Simulation summary

Compound & Case & Functional & avg. d(Co–N_ring) [angstrom] & Co–water bond distance (avg.) [angstrom] & Number of hydrogen bonds donated to outer-sphere water molecules & H-bond count with outer waters (solute as acceptor) \\
\hline
aqueous [Co(C$_{2}$H$_{2}$N$_{3}$)(C$_{2}$H$_{3}$N$_{3}$)(H$_{2}$O)$_{4}$]⁺ ion & octahedral, quartet, ligand bound by 2 ring N, protonated at ring N; ligand, in any protonation state: 1,2,4-triazole & B3LYP-D4/C-PCM with 12 explicit outer waters & 2.120 & 2.169 & 8 & 6 \\